- LuF₃ (lutetium fluoride) in P-3m1, No. 164, (11-20) surface, 3.9 Å film: PW91 (remark: doubtful: it includes the strain energy of another functional's geometry) E_surf 0.2 J m⁻²
- SnBiSbTe₄ in R3m, No. 160, two-dimensional (2D) nanosheet, 2 layers: rev-vdW-DF2 (remark: doubtful) E_vac − EF 4.4 eV
- LiCu in P4/mmm: WC c-axis resistivity scaling figure of merit (ρ0λ) 8.819 10⁻¹⁶ Ω m²
- AlNbO4 in Pbcn, N substituting for O (next to 1 Al and 2 Nb), 1 in 32: GGA-PBE computed width of the largest electronic gap close to EF 1.169 eV, computed energy of the lowest unoccupied state relative to the highest occupied state 1.169 eV
- rutile TiO2 in P42/mnm, (100) surface, 4.6 Å film: GGA-PBEsol electron affinity 4.7 eV [lab value: TiO2 (rutile, P42/mnm): electron affinity = 4 eV (single crystal, vacuum-reduced n-type, derived using Au work function 4.9 eV, Au Schottky barrier height)]
- TiN (titanium nitride), (001) surface, 10.5 Å film: GGA-PBEsol DOS near EF (about ±0.2 eV) 0.412 states/eV per atom
- MoGeSi in I4mm, No. 107, (110) surface, 9.2 Å film: GGA-PBE E_vac − EF 4.2 eV
- TiSn₂SSe₅ in P3m1, No. 156: PBE+D3(BJ) a-axis length 3.706 angstrom, unit-cell edge length c 17.83 angstrom
- inverse Heusler Mn₂CoAl, (110) surface, 4.0 Å film: GGA-PBEsol largest local magnetic moment (spin contribution) 3.739 Bohr magnetons
- NiFe, slab model of the (110) surface, about 9 Å thick ({100} on the underlying cubic axes), with Cu for the outermost Fe: GGA-PBE E_vac − EF 4.7 eV
- ferroelectric lithium niobate, niobium-site tungsten, 1 in 8: r2SCAN+rVV10 (remark: doubtful) cell spin magnetic moment 0.333 Bohr magnetons, largest local magnetic moment (spin contribution) 0.158 Bohr magnetons
- CuAl, slab model of the (110) surface, about 10 Å thick, with Bi for the outermost Al: r²SCAN E_vac − EF 3.6 eV
- PtPdSi₂ in Pmc2₁, No. 26, (010) surface, 12.0 Å film: r²SCAN E_surf 2.1 J m⁻²
- CaBiS2F, sheet: r²SCAN computed width of the largest electronic gap close to EF 1.018 eV, computed energy of the lowest unoccupied state relative to the highest occupied state 1.018 eV
- InAlN2 in R-3m: GGA-PBEsol computed width of the largest electronic gap close to EF 1.932 eV, computed energy of the lowest unoccupied state relative to the highest occupied state 1.932 eV [lab value: Al0.5In0.5N (alloy, wurtzite, P63mc): optical gap = 2.56 eV (film, sputtered on sapphire, degenerate n-type 10^20-10^21 cm-3, Burstein-Moss shifted)]
- YPtCu₄ in F-43m, No. 216, neutral copper antisite on the yttrium site, 24-atom cell: GGA-PBEsol DOS near EF (about ±0.4 eV) 0.414 states/eV per atom